Q: What does HSE06 give for ordered Mg0.5Cd0.5Se0.25S0.75 in P1 (remark: doubtful: it includes the strain energy of another functional's geometry)?
A: The ΔE_mix vs. Pc MgCdSe2 and Pc MgCdS2 is 11.62 meV/atom.

Task: estimate the PBEsol+D3(BJ) result for ordered Mg0.5Cd0.5Se0.75S0.25 in P1 (remark: doubtful: it includes the strain energy of another functional's geometry).
Answer: ΔE_mix vs. Pc MgCdSe2 and Pc MgCdS2 -9.071 meV/atom